First-principles data

[rev-vdW-DF2] CH adsorbed on the N-precovered (14.6 nm⁻²), Al/Sc-terminated Al3Sc(111) surface, simulation cell of 1.16 nm² in the surface plane (remark: this method missed its lab check on clean surfaces; the surface itself rearranges; the layer rearranges into a lower form than its reference; the layer has a lower arrangement that the search missed; may include a further rebuilding of the surface): reaction energy of formation from gaseous CH4 and gaseous H2 = 0.77 eV, shift in adsorption energy vs. the clean surface (positive if weaker) = -0.53 eV
[HISS] fluorine incorporated in place of oxygen in an amorphous In-Ga-O network (In-to-Ga ratio of 1 to 5), for E_F at the conduction band minimum and ½F2 and ½O2 reservoirs, at the oxygen site formerly bound to gallium at 1.85, 1.90 and 1.91 Å (remark: a learned potential made the glass; not checked against measurements; one site in one model): E^f (q = +1) = 1.16 eV, E^f (q = -1) = 0.44 eV
[r2SCAN+rVV10//rev-vdW-DF2] Co(acac) adsorbed on Co(0001), acac: acetylacetonate (remark: the same calculation in rev-vdW-DF2 missed its lab check): formation energy relative to Co(s), CH4(g), H2O(g) and H2(g) = 5.34 eV
[RPBE//rev-vdW-DF2] Mo(NH3)(PF3)5 adsorbed on Mo/N-terminated β-Mo2N(001) (remark: the same calculation in rev-vdW-DF2 missed its lab check): formation energy w.r.t. Mo(s) + HF(g) + PH3(g) + NH3(g) + H2(g) = -6.41 eV
[PBEsol on r2SCAN geometries] W2N (I41/amd), neutral W vacancy (remark: not checked against measurements; may be off by 1 eV or more, as the host rearranges round the W vacancy; the host's order may not be its lowest; two searches gave different forms of the vacancy; the vacancy reconstructs): E_form vs. elemental bulk W = -2.11 eV
[RPBE//rev-vdW-DF2] atomic hydrogen adsorbed on ruthenium (0001) with fluorine preadsorbed at 11.8 atoms/nm², simulation cell of 1.02 nm² in the surface plane (remark: the same calculation in rev-vdW-DF2 missed its lab check on clean surfaces): ΔE_f (vs. H2(g)) = 0.43 eV, shift in adsorption energy vs. the clean surface (positive if weaker) = 0.90 eV
[HISS] a-Al2O3/a-InGaZnO4 interface with a nearby oxygen vacancy, 0.4 Å deep in a-Al2O3 from interface 2, bonded to 2 Al and 2 In, for E_F at the valence band edge of a-InGaZnO4 and O2 molecules as the reservoir (remark: one site in one model; includes a wider rearrangement of the stack; not converged with the cell's size; an unsure charge correction; a lower structure may be missing; not checked against measurements): defect formation energy E_f for q = +2 = -2.53 eV
[hybrid DFT (HSE06)] an N vacancy near the interface of Si2N2O on Si(001), 2.6 Å into the amorphous Si2N2O from interface 2, at a site bonded to 3 Si, Fermi level at the VBM of Si, against N2 molecules (remark: one site in one model; the defect moves or rebonds away from this site; not checked against measurements): defect formation energy E_f for q = +1 = 2.55 eV
[DFT (r2SCAN)] self-trapped holes (a peroxide at charge +2) in amorphous In-Ga-Zn oxide (In:Ga:Zn = 2:1:1), on atoms within a few Å of an O site at the top of the valence band, originally bonded to Zn at 1.92 Å, Zn at 1.98 Å, Zn at 2.09 Å, In at 2.13 Å, Fermi level at the conduction band minimum, against the perfect film (remark: a learned potential made the glass; not checked against measurements, and a related check on crystals missed; a single hole may be bound too weakly; one site in one model; the holes would rather be in the valence band): E^f (q = +1) = 1.53 eV
[hybrid DFT (HSE06)] H interstitial at the SiO2/Si0.5Ge0.5(001) interface (Si0.5Ge0.5 strained to Si), 2.1 Å into the Si0.5Ge0.5 from interface 1, bonded to 2 Si at charge +1, bonded to 1 Si at charge -1, Fermi level at the VBM of Si0.5Ge0.5, against H2 molecules (remark: one site in one model; not checked against measurements): defect formation energy E_f for q = +1 = 0.98 eV
[DD-PBE0] Cl_O defect in amorphous InGaZnO4, O site, original bond lengths 1.83 Å (Ga) and 2.11, 2.18, 2.27 Å (In), Fermi energy at the CBM, relative to ½Cl2 and ½O2 (remark: a learned potential made the glass; not checked against measurements; one site in one model; a lower form of another sort isn't counted): E^f (q = +1) = 3.42 eV
[HSE06 (relaxed in HSE06)] interstitial O in amorphous Ga2O3, at a site where it rests at charge 0 as a peroxide ion, with O bonded to Ga at 1.88 Å, Ga at 2.08 Å, and O bonded to Ga at 1.88 Å, Ga at 2.01 Å, Fermi level at the conduction band minimum, against ½O2 (remark: a learned potential made the glass; not checked against measurements, and a related check on crystals missed; one site in one model; a lower form of another sort isn't counted): E^f (q = -1) = -0.36 eV
[r2SCAN+rVV10//rev-vdW-DF2] Al(CH3)2 adsorbed on Al-terminated θ-CuAl2(001) precovered with 15.7 Al per nm², 1.46 nm² cell (remark: the same calculation in rev-vdW-DF2 missed its lab check on clean surfaces): formation energy referenced to solid Al and gas-phase CH4 and H2 = 0.70 eV, shift in adsorption energy vs. the clean surface (positive if weaker) = -0.05 eV
[RPBE//rev-vdW-DF2] CC(CF3)O* on Ir(211) (remark: the same calculation in rev-vdW-DF2 missed its lab check): ΔE_f [CH4(g)/H2O(g)/HF(g)/H2(g) reference] = 6.48 eV
[optB88-vdW//rev-vdW-DF2] MoH2(cyclo[CCHCHCHCH])Cp adsorbed on Si-terminated tetragonal MoSi2(112) (remark: the same calculation in rev-vdW-DF2 missed its lab check): formation energy referenced to solid Mo and gas-phase CH4 and H2 = 9.80 eV
[rev-vdW-DF2] C(ads) on Si-precovered, Si-terminated C54-TiSi2(111) (13.2 Si adatoms per nm²), simulation cell of 1.36 nm² in the surface plane (remark: this method missed its lab check on clean surfaces; the search may have missed a lower arrangement of the layer): reaction energy of formation from gaseous CH4 and gaseous H2 = 1.46 eV
[RPBE//rev-vdW-DF2] O* on Si-precovered, Ni/Si-terminated NiSi(111) (13.0 Si*/nm²), simulation cell of 1.16 nm² in the surface plane (remark: the same calculation in rev-vdW-DF2 missed its lab check on clean surfaces): reaction energy of formation from gaseous H2O and gaseous H2 = -0.99 eV, shift in adsorption energy vs. the clean surface (positive if weaker) = -0.08 eV
[optB88-vdW//rev-vdW-DF2] Ni(CH2CHCH2)Cp adsorbed on Ni-terminated δ-Ni2Si(100) (axes b < a < c) (remark: the same calculation in rev-vdW-DF2 missed its lab check): formation energy (against Ni(CH2CHCH2)Cp(g)) = -3.10 eV, formation energy referenced to solid Ni and gas-phase CH4 and H2 = 6.70 eV
[DFT (r2SCAN)] N on O's site in amorphous In-Ga oxide (In:Ga = 1:1), at an O site originally bonded to Ga at 1.88 Å, Ga at 1.93 Å, In at 2.17 Å, Fermi level at the conduction band minimum, against ½N2 and ½O2 (remark: a learned potential made the glass; not checked against measurements, and a related check on crystals missed; one site in one model): E^f (q = +1) = 5.33 eV, E^f (q = -1) = 4.31 eV
[optB88-vdW//rev-vdW-DF2] Al(N(CH3)2)Cp adsorbed on Al/Ni-terminated NiAl(110) (remark: the same calculation in rev-vdW-DF2 missed its lab check): formation energy relative to Al(s), CH4(g), NH3(g) and H2(g) = 5.20 eV
[HSE06 (relaxed in HSE06)] oxygen interstitial defect in amorphous In-Ga-Zn oxide of metal composition In:Ga:Zn = 10:1:1, where the defect of charge 0 is a peroxide species, first O coordinated to Zn at 2.00 Å and In at 2.14 Å, second to In at 2.17 and 2.41 Å, E_F at the bottom of the conduction band, with respect to 1/2 O2 (remark: a learned potential made the glass; not checked against measurements, and a related check on crystals missed; one site in one model; a lower form of another sort isn't counted): E^f (q = -1) = 0.44 eV
[DFT (r2SCAN)] interstitial N2 molecule in amorphous In-Ga-Zn oxide (In:Ga:Zn = 1:4:1), site beside a cavity, molecular N2 when q = 0, metal-bonded through only one N, N–Zn bond length 2.44 Å, n-type limit with E_F at the CBM, vs. N2 gas (remark: a learned potential made the glass; not checked against measurements; without dispersion; one site in one model): E^f (q = 0) = 0.72 eV
[RPBE//rev-vdW-DF2] BHOC(CH3)(CHC(CH3)(O)) adsorbed on Mo(111) (remark: the same calculation in rev-vdW-DF2 missed its lab check): ΔE_f [BH3(g)/H2O(g)/CH4(g)/H2(g) reference] = 3.50 eV
[HISS] near-interface V_O at the cation-terminated In0.5Ga0.5As(001)/Al2O3 interface, 0.8 Å into the amorphous Al2O3 from interface 2, the lower cation-terminated (001) face of In0.5Ga0.5As against Al2O3, at a site bonded to 1 Al + 1 Ga + 1 In, Fermi level at the VBM of In0.5Ga0.5As, against O2 molecules (remark: one site in one model; includes a wider rearrangement of the stack; not checked against measurements): defect formation energy E_f for q = +1 = 4.57 eV, defect formation energy E_f for q = 0 = 4.50 eV, defect formation energy E_f for q = -1 = 5.66 eV, defect formation energy E_f for q = -2 = 6.85 eV
[optB88-vdW//rev-vdW-DF2] CH3C(O)O* on Rh(111) (remark: the same calculation in rev-vdW-DF2 missed its lab check): formation energy referenced to gas-phase CH4, H2O and H2 = 1.26 eV
[DFT (r2SCAN)] N on O's site in amorphous In-Ga-Zn oxide (In:Ga:Zn = 1:1:2), at an O site originally bonded to Zn at 1.97 Å, In at 2.12 Å, In at 2.17 Å, In at 2.30 Å, Fermi level at the conduction band minimum, against ½N2 and ½O2 (remark: a learned potential made the glass; not checked against measurements, and a related check on crystals missed; a single hole may be bound too weakly; one site in one model): E^f (q = 0) = 4.65 eV
[hybrid DFT (HSE06)] interstitial H near the interface of orthorhombic Hf0.5Zr0.5O2(100) on amorphous SiO2, 0.9 Å into the amorphous SiO2 from interface 1, bonded to 1 O at charge +1, bonded to 1 Si at charge -1, Fermi level at the VBM of orthorhombic Hf0.5Zr0.5O2, against H2 molecules (remark: one site in one model; not checked against measurements): defect formation energy E_f for q = +1 = -3.75 eV, defect formation energy E_f for q = -1 = 4.33 eV
[RPBE//rev-vdW-DF2] CH3C(O)CHC(CH2)O* on Ni(111) (remark: the same calculation in rev-vdW-DF2 missed its lab check): formation energy referenced to gas-phase CH4, H2O and H2 = 7.34 eV
[RPBE//rev-vdW-DF2] adsorbed CH3C on Si-terminated NiSi2(111) (remark: the same calculation in rev-vdW-DF2 missed its lab check): reaction energy of formation from gaseous CH4 and gaseous H2 = 3.09 eV
[DFT (r2SCAN)] O vacancy near the interface of monoclinic HfO2(001) on amorphous SiO2, 0.2 Å into the monoclinic HfO2 from interface 1, at a site bonded to 2 Hf + 1 Si, Fermi level at the VBM of monoclinic HfO2, against O2 molecules (remark: one site in one model; the defect moves or rebonds away from this site; not checked against measurements): defect formation energy E_f for q = +2 = -0.99 eV
[optB88-vdW//rev-vdW-DF2] CH3N* on the Si-terminated RhSi(011) surface (MnP structure type, axes b < a < c) (remark: the same calculation in rev-vdW-DF2 missed its lab check): formation energy referenced to gas-phase CH4, NH3 and H2 = 1.29 eV
[HISS] one F atom replacing one O atom in amorphous In-Ga-Zn oxide (In:Ga:Zn atomic ratio 1:1:4), averaged over sites, Fermi level at E_C, chemical potentials from ½F2 and ½O2 (remark: a learned potential made the glass; not checked against measurements; some of its traps are shallow in r2SCAN, and may ionise in a larger cell): E^f (q = -1) = 0.54 eV